{"compound": "Y5Ge3/InAs(110)", "method": "r²SCAN", "interfacial energy [J m-2]": -1.10}
{"compound": "ZnSe/ZnxCd1−xS (x = 0.5625) heterojunction, coherently strained to (001)-oriented ZnSe", "method": "HSE06 + spin-orbit coupling", "CBO (Zn0.5625Cd0.4375S relative to ZnSe) [eV]": -0.306, "VBO (ZnSe relative to Zn0.5625Cd0.4375S) [eV]": 0.584, "calculated band gap of ZnSe [eV]": 2.323, "calculated band gap of Zn0.5625Cd0.4375S [eV]": 2.601}
{"compound": "Pm-3m TbHg(100) on I-43d Y2C3(100)", "method": "r2SCAN+rVV10", "work per unit area to separate the interface into two free surfaces [J m-2]": 2.72, "shortest nearest-neighbor distance across the interface [angstrom]": 2.32, "contact potential difference V_CPD [eV]": -0.29}
{"compound": "Ti(0001) on Ti-ended Ti2AlN(0001) (211 MAX structure)", "method": "r2SCAN+rVV10", "vertical distance across the interface [angstrom]": 2.45}
{"compound": "cubic YSe(100)/tetragonal Ba3In2O6(001) interface", "method": "r2SCAN+rVV10", "shortest nearest-neighbor distance across the interface [angstrom]": 2.12, "interface dipole (ID) [eV]": 0.26}
{"compound": "In(101) on a corundum-structured Al2O3(11−20) substrate", "method": "r2SCAN+rVV10", "remark": "this method failed a lab check: a work of adhesion's change between two substrates", "reversible work per unit area to separate the interface into two free surfaces [J m-2]": 0.56, "min(W_sep, 2γ_metal) [J m-2]": 0.56, "contact angle [degrees]": 86, "measured": "In on Al2O3: work of adhesion 0.245 J/m² (liquid metal, at metal's melting point)"}
{"compound": "NiSi(001)/Si(001) junction with Pd replacing Ni at the interface", "system": "1.12×10¹⁴ atoms/cm²", "method": "HSE", "remark": "an idealized interface; the same calculation in r2SCAN failed its lab check", "electron barrier change due to interface doping, ΦBn(doped) − ΦBn(clean) [eV]": -0.02}
{"compound": "H interstitial at the Au(001)/InP(001) interface", "system": "1.43×10¹⁴ atoms/cm²", "method": "HSE", "remark": "a coarse k-mesh; an idealized interface; the same calculation in r2SCAN failed its lab check on Si and Ge", "electron barrier change due to interface doping, ΦBn(doped) − ΦBn(clean) [eV]": -0.06}
{"compound": "ferroelectric orthorhombic HfO2(100)/monoclinic ScTaO4(010)", "method": "r2SCAN+rVV10 with HSE06 band edges", "VBO (HfO2 relative to ScTaO4) [eV]": 0.13, "CBO (HfO2 relative to ScTaO4) [eV]": 0.38}
{"compound": "P63/mmc Sm(0001) on P4/mbm Hf3Si2(110)", "method": "r2SCAN+rVV10", "work per unit area to separate the interface into two free surfaces [J m-2]": 3.52, "shortest nearest-neighbor distance across the interface [angstrom]": 2.98, "contact potential difference V_CPD [eV]": -1.12}
{"compound": "monoclinic Nb2O5(100)/fcc Pt(111) interface", "method": "r2SCAN+rVV10", "remark": "it rests on a soft mode; this method missed its lab check", "film's out-of-plane static permittivity": 40.2}
{"compound": "crystalline HfNbN2 on amorphous HfO2 with 4.5 O/nm² between them", "method": "r²SCAN", "remark": "a learned potential made the glass", "workfunction of the detached gate metal [eV]": 5.670}
{"compound": "tetragonal FeGa3(001)/cubic ScN(100) interface", "method": "r2SCAN+rVV10", "work per unit area to separate the interface into two free surfaces [J m-2]": 1.34, "shortest nearest-neighbor distance across the interface [angstrom]": 2.00, "interface dipole (ID) [eV]": 1.07}
{"compound": "body-centered tetragonal In(101)/orthorhombic GeS(100) contact", "method": "r2SCAN+rVV10 with HSE06 band edges", "remark": "this method failed a lab check: a barrier's change between two metals on one substrate", "φBn [eV]": 0.64, "φBp [eV]": 1.04}
{"compound": "tetragonal CuGaSe2(110)/cubic ZnSe(110)", "method": "HSE", "VBO (CuGaSe2 relative to ZnSe) [eV]": 0.78, "measured": "the interface of ZnSe with CuGaSe2 (chalcopyrite): valence band offset 0.6 eV (in size, XPS)"}
{"compound": "zircon-type HfSiO4(110)/chalcopyrite AgAlTe2(110)", "method": "r2SCAN+rVV10 with HSE06 band edges", "VBO (HfSiO4 relative to AgAlTe2) [eV]": -4.09, "CBO (HfSiO4 relative to AgAlTe2) [eV]": 1.24}
{"compound": "AlAs1−xSbx (x = 0.875)/In0.0625Al0.3125Ga0.625Sb heterojunction, coherently strained to (001)-oriented GaSb", "method": "HSE06 + spin-orbit coupling", "CBO (In0.0625Al0.3125Ga0.625Sb relative to AlAs0.125Sb0.875) [eV]": -0.166, "VBO (AlAs0.125Sb0.875 relative to In0.0625Al0.3125Ga0.625Sb) [eV]": -0.397, "calculated band gap of AlAs0.125Sb0.875 [eV]": 1.508, "calculated band gap of In0.0625Al0.3125Ga0.625Sb [eV]": 0.945}
{"compound": "ZrxTi1−xO2 (x = 0.7) on a Ge substrate", "method": "r²SCAN", "remark": "a learned potential made the glass; this method failed its lab check", "ρ (insulator) [g/cm3]": 4.862, "insulator ε∞": 4.776}
{"compound": "cubic Si(110)/cubic ZnS(110) interface", "method": "r2SCAN+rVV10", "reversible work per unit area to separate the interface into two free surfaces [J m-2]": 2.12, "distance between the closest film and substrate atoms [angstrom]": 2.24, "interfacial dipole step Δ_dip [eV]": 0.33}
{"compound": "Ti3SiC2/GaN(0001)", "method": "r²SCAN", "interfacial energy [J m-2]": -1.40}
{"compound": "hexagonal Hf2S(0001)/rhombohedral B(10-11) interface", "method": "r2SCAN+rVV10", "shortest nearest-neighbor distance across the interface [angstrom]": 2.21}
{"compound": "tetragonal CuGaS2(110)/monoclinic Lu2WO6(001) interface", "method": "r2SCAN+rVV10", "work per unit area to separate the interface into two free surfaces [J m-2]": 1.31, "shortest nearest-neighbor distance across the interface [angstrom]": 1.82, "interface dipole (ID) [eV]": 0.93}
{"compound": "LaPt5/AlGaAs2(110)", "method": "r²SCAN", "interfacial energy [J m-2]": 0.41}
{"compound": "Zr0.6Zn0.4O1.6 on a 4H-SiC substrate", "method": "r2SCAN with hybrid band edges", "remark": "a learned potential made the glass; this method failed a lab check: barrier for electrons", "conduction-edge offset (barrier for electrons) [eV]": 0.34}